gas-phase reaction Rh(MeCp)(chd) → Rh(cyclo[CH2CHCHCHCHCH]) + cyclo[C(CH3)CHCH2CHCH], chd: 1,3-cyclohexadiene by ωB97M-V//PBE0-D3(BJ) (remark: not checked against measurements; a ground state's spin is unsure) => Δ_rH(298 K) 343.4 kJ/mol
gas-phase reaction CH3CH2I → C2H5 + I by rev-vdW-DF2//PBE0-D3(BJ) => Δ_rH(298 K) 233.1 kJ/mol
the gas-phase reaction cyclo[C(CH3)(SiH3)CHCHCHCH] → cyclo[C(CH2)CHCHCHCH] + SiH4 by ωB97M(2)//PBE0-D3(BJ) (remark: not checked against measurements) => Δ_rH(298 K) 115.7 kJ/mol
gas-phase reaction SiBrI3 → SiBrI + I2 by CCSD(T)//PBE0-D3(BJ) (remark: not checked against measurements) => Δ_rH(298 K) 278.9 kJ/mol